When Ag2HgSnS2Se2 [Cm] is calculated with HSE06 (remark: doubtful), the optical transition energy (median) is 4.555 eV.

We ran r2SCAN on Cd2Pb3S3Se2 [R-3m] (lattice fixed to that of Mg2Pb3S3Se2) and found that its optical transition energy (median) is 3.619 eV.

When LiBi2NbO6 [R3] (R3 order with 40% unlike pairs) is calculated with r2SCAN (remark: doubtful: a label or description may not fit the structure that was computed), the optical transition energy (median) is 6.191 eV and the total energy minus that of the R3 configuration in which 71% of pairs are unlike is 74.53 meV atom⁻¹.

We ran r²SCAN-L on tungsten aluminum indium oxide (W2AlInO8) [Cm] and found that its optical transition energy (median) is 5.275 eV.

We ran rev-vdW-DF2 on lead tin oxide (PbSnO2) [Pmmn] and found that its optical transition energy (median) is 2.375 eV.

When ordered Ga0.8Al0.2P [I-4m2] (pressurized to 1.5 GPa) is calculated with r2SCAN, the optical transition energy (median) is 5.033 eV.

We ran r²SCAN+rVV10 on 4H-stannic sulfide [P63mc] (pressurized to 2 GPa) and found that its optical transition energy (median) is 5.741 eV.

When In4GaP3As2 [Imm2] is calculated with TASK, the optical transition energy (median) is 4.954 eV.

We ran r²SCAN+D3(BJ) on ruthenium tetraoxide [C2/c] (+1.5% [100] uniaxial strain) and found that its optical transition energy (median) is 4.713 eV, its E_strained − E_unstrained is 0.291 meV atom⁻¹ and its uniaxial stress (tension positive) is 0.442 GPa.

We ran HSE06+BSE on silicon(IV) chloride [I-43m] and found that its optical transition energy (median) is 9.774 eV.

We ran r2SCAN on sodium aluminum gallium fluoride (Na4AlGaF10) [C2/m] and found that its optical transition energy (median) is 16.44 eV.

When sodium lithium actinium phosphide (NaLi2AcP2) [P-3m1] (+1.6% strain along the [0001] axis, no transverse cell relaxation) is calculated with r2SCAN, the optical transition energy (median) is 4.334 eV.

When zinc-blende magnesium selenide (under biaxial strain of +3% in the (001) plane) is calculated with r2SCAN, the optical transition energy (median) is 6.775 eV, the E_strained − E_unstrained is 6.335 meV atom⁻¹ and the average in-plane stress (tensile positive) is 1.250 GPa.

We ran PBEsol on lakargiite (calcium zirconium trioxide) (+1.6% [010] uniaxial strain) and found that its optical transition energy (median) is 7.843 eV, its E_strained − E_unstrained is 2.281 meV atom⁻¹ and its uniaxial stress (tension positive) is 3.791 GPa.

We ran PBEsol on CsIBr6 [R-3] and found that its optical transition energy (median) is 2.888 eV.

We ran rSCAN on francium rubidium potassium chloride (FrRbK2Cl4) [P2/m] and found that its optical transition energy (median) is 11.03 eV.

When cubic perovskite lead metastannate is calculated with PBEsol, the optical transition energy (median) is 5.852 eV.

When Mg2Ge5ZnO8 [P4mm] (pressurized to 0.5 GPa) is calculated with rev-vdW-DF2, the optical transition energy (median) is 5.043 eV.

We ran LAK on anatase TiO2 [I41/amd] (-1.5% uniaxial strain along [100], other dimensions held) and found that its optical transition energy (median) is 6.073 eV, its E_strained − E_unstrained is 3.498 meV atom⁻¹ and its uniaxial stress (tension positive) is -6.241 GPa.

When Mg4HfSiO8 [P3m1] is calculated with r2SCAN, the optical transition energy (median) is 11.18 eV.

We ran r²SCAN+D3(BJ) on silicon(IV) selenide [Ibam] (pressurized to 2 GPa) and found that its optical transition energy (median) is 6.423 eV.

We ran PBEsol on tetragonal barium metatitanate (sheared by +1.8% between the [100] and [001] axes) and found that its optical transition energy (median) is 6.319 eV, its E_strained − E_unstrained is 0.852 meV atom⁻¹ and its shear component of the stress tensor is 1.775 GPa.

When lithium tantalum oxide (Li7TaO6) [R3] (sheared by +2.25% between the [0001] and [11-20] axes) is calculated with PBEsol, the optical transition energy (median) is 8.465 eV, the E_strained − E_unstrained is 1.105 meV atom⁻¹ and the shear component of the stress tensor is 1.747 GPa.

When hafnium tin platinum sulfide (HfSn2PtS8) [P3m1] (under biaxial strain of +3.6% in the (0001) plane) is calculated with G0W0+BSE, the optical transition energy (median) is 4.493 eV.

When InAl4BP6 [Cm] is calculated with r²SCAN+rVV10, the optical transition energy (median) is 5.090 eV.

We ran rev-vdW-DF2 on pentaboron nonahydride [I4mm] and found that its optical transition energy (median) is 9.373 eV.

We ran HSE06+BSE on PbTe [P63/mmc] (+2% uniaxial strain along [0001], other dimensions held) and found that its optical transition energy (median) is 2.404 eV.

When lead tin zirconium oxide (Pb2SnZr3O9) [Cmmm] is calculated with r2SCAN, the optical transition energy (median) is 6.146 eV.

We ran mBJ on monoclinic SrBiO3 (under biaxial strain of +1.5% in the (010) plane) and found that its optical transition energy (median) is 4.223 eV.

When Rb4NaLiB2P4 [Cm] (lattice fixed to that of K4NaLiB2P4) is calculated with r2SCAN, the optical transition energy (median) is 4.819 eV.

We ran r2SCAN on CsTaSb2O8 [C2/m] and found that its optical transition energy (median) is 8.037 eV.

We ran PBEsol on BeCd3Se2Te2 [Pmm2] (lattice fixed to that of BeHg3Se2Te2) and found that its optical transition energy (median) is 4.457 eV.